{"compound": "gaseous acac", "system": "name: the neutral radical of the acetylacetonato ligand", "method": "binary-encounter-Bethe (BEB) theory on G0W0 levels//ωB97X-D3(BJ)", "remark": "not checked against measurements", "total electron-impact ionization cross section at 100 eV [Å²]": 14.7, "total electron-impact ionization cross section at 200 eV [Å²]": 12.1, "total electron-impact ionization cross section at 500 eV [Å²]": 7.28, "total electron-impact ionization cross section at 1000 eV [Å²]": 4.46}